Simulation summary

| Formula | Space group | Case | Method | Remark | Result |
|---|---|---|---|---|---|
| amorphous Al2O3 surface at a coverage of 7.2 OH per nm² | - | C atom (bonded to 2 H, O and C; one of 3 alike) of intact adsorbed (3-aminopropyl)triethoxysilane, 0.45 nm⁻² coverage | r²SCAN ΔSCF on r²SCAN+rVV10 geometries | its lab check passed, but had no case like this; one small patch, and a learned potential made the glass; the surface is metastable, as it has a lower form | binding energy Eb of the carbon 1s level with respect to the vacuum level of the surface without adsorbates (calibrated to one measured line) 291.79 eV |
| the gas-phase protolysis RuOF4 + H2O2 → RuO(OOH)F3 + HF | - | - | CCSD(T)//ωB97X-D3(BJ) | the same calculation in ωB97M-V missed its lab check on transition metals' reaction enthalpies | enthalpy change from reactants to products at 298 K -70.5 kJ mol⁻¹ |
| amorphous Ga-Zn-O with Ga:Zn = 1:1 | - | O atom (bonded to 2 Ga and 1 Zn; 3.69 Å from the defect) at interstitial H (charge -1; as H on metal; nearest metals Zn at 1.7 Å, Zn at 1.8 Å, Zn at 2.3 Å, Zn at 2.4 Å and Zn at 2.7 Å) | LAK on r²SCAN geometries | such values missed their lab check; a learned potential made the glass; usually not the lowest form at this charge; includes a lasting rearrangement of the glass | ¹⁷O quadrupolar coupling constant C_Q 5.07 MHz |
| AlN(10-10) with one OH on each surface Al atom and one H on each surface N atom | - | Hf atom (in C8H25HfN4; bonded to 4 N, and to 2 O of the surface) of reacted Hf(NMe2)4 (split into C6H18HfN3 (on O) and C2H7N (with H from the slab, with no bond to the surface)), 1.08 nm⁻² coverage | r²SCAN ΔSCF on r²SCAN+rVV10 geometries | not checked against measurements; the surface is metastable, as it has a lower form; other products may be lower; less sure for a transition metal in a compound | ΔBE(Hf 4f7/2) vs. Hf bound to 4 N in Hf(NMe2)4(g) -0.58 eV; ΔEIS(Hf 4f7/2) relative to Hf bonded to 4 N in gaseous Hf(NMe2)4 0.25 eV; final-state relaxation contribution to the Hf 4f7/2 XPS shift relative to Hf bonded to 4 N in the gas-phase Hf(NMe2)4 molecule -0.83 eV |
| HfZrO4 | Pc | La on Zr's site next to W on Hf's site, polar orthorhombic phase, Hf and Zr in alternate (001) planes, charge -2, spin 3/2, about C1 symmetry, nucleus: Zr with 7 O at 2.05 to 2.22 Å, 3.48 Å from the atom with the most spin | PBEsol on HSE06 geometries | hardly checked against measurements for such a metal; the isotropic part lacks core polarization | ⁹¹Zr anisotropic hyperfine coupling constant b (A∥ = a + 2b) -0.36 MHz |
| interstitial O near the HfSiO4/Si(001) interface | - | 0.8 Å into the Si from interface 2, the lower (001) face of Si against HfSiO4, bonded to 2 Si at charge 0, bonded to 1 Hf + 1 Si at charge -2 | HISS | one site in one model; one charge is only metastable; its depth differs with its charge; the same calculation in HSE06 missed its lab check | 0/-1 CTL with respect to the VBM of Si 2.85 eV |
| Al7BN8 | Cm | Ag interstitial defect (Ag_i), alloy with an ordered atomic arrangement | DD-RSH-CAM | a lower state may be missing; this method missed its lab check on levels | zero-phonon line (ZPL) for hole capture at q = 0 4.10 eV; Franck-Condon shift dFC for capture of a hole by a center of charge 0 1.52 eV; mean phonon energy Eph for capture of a hole by the 0 charge state 82 meV; lower limit of the Huang-Rhys parameter for hole capture at q = 0 18.5; classical nonradiative hole-trapping barrier (defect charge 0 before capture) 1.09 eV; PL peak position for radiative hole capture by the 0 charge state 2.58 eV |
| the gas-phase dissociation Y(NH2)(NMe2)2 → Y(NMe2)2 + NH2 | - | - | B2GP-PLYP-D3(BJ)//ωB97X-D3(BJ) | not checked against measurements | energy required to break the bond at T = 0 K 4.11 eV |
| reaction Cu(hfac)(vtms)(g) + Al(CH3)3(g) → Cu(s) + Al(hfac)(CH3)2(g) + vtms(g) + CH3(g) | - | hfac: hexafluoroacetylacetonate, vtms: vinyltrimethylsilane, SiC5H12 | RPBE//rev-vdW-DF2 | this method missed its lab check, putting depositions too far uphill | electronic reaction energy ΔEr -0.13 eV; ΔG at 200 °C with each gas at 1 bar -0.92 eV; ΔG at 300 °C with each gas at 1 bar -1.07 eV; ΔG at 400 °C with each gas at 1 bar -1.21 eV |
| cadmium telluride (CdTe) | F-43m | (111)[-1-12] shear loading, all other σij = 0 | r2SCAN | on a k-mesh that may miss the band edges | calculated bandgap under a shear strain of 0% 1.16 eV; calculated bandgap under a shear strain of 1.4% 1.14 eV; calculated bandgap under a shear strain of 3.5% 1.10 eV; calculated bandgap under a shear strain of 7% 1.02 eV; calculated bandgap under a shear strain of 10.5% 0.94 eV; calculated bandgap under a shear strain of 14% 0.85 eV |
| H-terminated Si(110) (apart from the reaction site) | - | band of the scissor of BH2 bonded to Si (one mode per cell) at the reacting site after the step BH3(g) → BH2* + H* (at two bonded surface atoms (bare Si and bare Si)), 1.3 nm² supercell | r²SCAN+rVV10 | not checked against measurements; the product may have lower forms | integrated IR absorption intensity per cell, polarised along the surface normal 10 km/mol |
| vitreous La2Si2O7 | - | reaction Si-O + H2 → Si-H + H-O of one molecule with one Si-O bond, average of 3 typical bonds | rev-vdW-DF2 on r²SCAN+rVV10 geometries | barely checked against measurements; a learned potential made the glass; probably about 0.2 eV too low, to judge by coupled cluster on molecules; the search is unsure in glasses with a metal; at some sites the attacked bond doesn't fully break; includes the molecule's move from another atom, where it may react more easily | E_act with respect to the molecule's most favorable state next to the bond 1.96 eV |
| V_Ga near the SiO2/Al0.25Ga0.75N interface on the polar faces of Al0.25Ga0.75N | - | IF 1, metal-face (0001) Al0.25Ga0.75N against SiO2, depth 5.8 Å in Al0.25Ga0.75N, NN: 4 N | r2SCAN | one site in one model; the same calculation in HSE06 missed its lab check | ε(0/-1) − E_VBM, Al0.25Ga0.75N 1.05 eV |
| surface dissociation step CH3CH(CH2)O* + * → CH3CHCH2* + O* on Si/Ti-terminated Ti5Si3(0001) | - | - | harmonic transition-state theory on RPBE//rev-vdW-DF2 | the program warned about an electronic state; an adsorbed atom has sunk below the surface; no saddle, as the path falls straight to the products | log10(k_rev/s⁻¹) at 300 °C, per site at unit coverages -7.0 |
| gas-phase ligand exchange via proton transfer GaF3 + HN(CH3)2 → Ga(N(CH3)2)F2 + HF | - | - | r²SCAN-D4//ωB97X-D3(BJ) | - | enthalpy change from reactants to products at 298 K 23.6 kJ mol⁻¹ |
| reaction Ta(CH3)3Cl2(g) + 35/4 SiH2Cl2(g) → TaSi2(s) + 15/4 SiCl4(g) + 3 SiH3CH3(g) + 2 H2(g) + 9/2 HCl(g) | - | - | ωB97M(2) with measured sublimation enthalpies and rev-vdW-DF2's formation energy of the solid | the same calculation in ωB97M-V missed its lab check | enthalpy of reaction at 298 K -0.06 eV |
| diamond (carbon) | - | O–S defect pair (OC–SC), charge +1, spin 1/2, about Cs symmetry, nucleus: C with 4 C at 1.53 to 1.55 Å, 2.33 Å from the atom with the most spin, mean of 2 alike | r²SCAN on HSE06 geometries | in a test radical the isotropic part was over 25% off the all-electron value | ¹³C Fermi contact term a 47.3 MHz; b(¹³C) (where A∥ = a + 2b) 4.85 MHz |
| Rh(111) slab, initially bare, with N surface coverage of 12.1 atoms per square nanometre | - | removal of one surface atom as Rh(g), surface unit cell of 0.75 nm² | r²SCAN+rVV10 | not checked against measurements; a rebuilt layer, which a real surface needn't reach; an upper bound; r2SCAN+rVV10's magnetism here may be an artefact | energy required for removal at the least strongly held site found, any ligands being taken from the surface 6.74 eV |
| amorphous-phase Ga2O3 | - | O atom (bonded to 3 Ga; 3.82 Å from the defect) at an O vacancy (charge 0; the missing O was bonded to 4 Ga; nearest metals Ga at 1.2 Å, Ga at 1.7 Å, Ga at 2.2 Å, Ga at 2.5 Å and Ga at 3.5 Å) | r2SCAN | not checked against measurements; a learned potential made the glass; with the core hole its sign may differ | O 1s BE shift (initial state only) vs. mean O BE of the defect-free film -0.29 eV; defect-induced initial-state shift in the O 1s binding energy of the same atom -0.17 eV |
| the aqueous equilibrium [Mn(H2O)6]³⁺ + C3H2O4²⁻ ⇌ [Mn(C3H2O4)(H2O)4]⁺ + 2 H2O | - | ligand, in any protonation state: malonate | ωB97M-V/SMD//B3LYP-D4 with no outer waters | this method missed its lab check; the method's mean absolute error on like measurements is 9.3 log units | log₁₀ K_bind (25 °C) 33.3; standard Gibbs free energy of reaction at 25 °C -190.3 kJ mol⁻¹ |
| wurtzite ZnO (10-10) slab model (space group P63mc, 6 cation layers, no substrate) | - | 2×1 cell, bare, doped with 2 N for O and 1 O vacancy per 34 Å² cell, dopants in the outermost cation layer | LDA on r²SCAN+rVV10 geometries | the same calculation in r2SCAN+rVV10 missed its lab check; unsure, as the film's gap is nearly or fully closed in r2SCAN+rVV10 with the dopants in the middle | dopant E_seg vs. mid-film position (favorable if negative) -0.807 eV per N |
| wurtzite ZnO (10-10) slab model (space group P63mc, 6 cation layers, no substrate) | - | 1 Ca_Zn in a bare 2×1 cell of 34 Å², dopants in the first subsurface cation layer | r²SCAN+rVV10 | not checked against measurements | average change in bond vectors upon doping, cation layer 1 counted from the surface near the dopants 0.08 angstrom; average change in bond vectors upon doping, cation layer 2 counted from the surface near the dopants 0.17 angstrom; average change in bond vectors upon doping, cation layer 3 counted from the surface near the dopants 0.08 angstrom; average change in bond vectors upon doping, cation layer 4 counted from the surface near the dopants 0.03 angstrom; average change in bond vectors upon doping, cation layer 5 counted from the surface near the dopants 0.02 angstrom; average change in bond vectors upon doping, cation layer 6 counted from the surface near the dopants 0.01 angstrom |
| alpha-quartz SiO2 | P3221 | Tc on Si's site, charge -1, spin 2, about C2 symmetry, nucleus: O with 1 Si at 1.58 Å and 1 Tc at 1.96 Å, 1.96 Å from the atom with the most spin, mean of 2 alike | r²SCAN on HSE06 geometries | in a test radical the isotropic part was over 25% off the all-electron value | isotropic hyperfine parameter a for ¹⁷O -10.8 MHz; anisotropic ¹⁷O hyperfine coupling constant b (A∥ = a + 2b) -2.48 MHz |
| cubic Y2O3 | Ia-3 | Zn on Y's site, charge +2, spin 3/2, on the Y site with 6 O at a mean 2.28 Å, about C3 symmetry, nucleus: O with 4 Y at 2.24 to 2.35 Å, 2.73 Å from the atom with the most spin, mean of 3 alike | PBEsol on HSE06 geometries | a lower, rearranged state exists; the ground state is unsure | isotropic hyperfine parameter a for ¹⁷O -2.58 MHz; anisotropic ¹⁷O hyperfine coupling constant b (A∥ = a + 2b) -6.58 MHz; electric quadrupole interaction constant eQV_zz/h of O-17 -2.32 MHz; Voronoi spin population of the atom 0.132 electrons |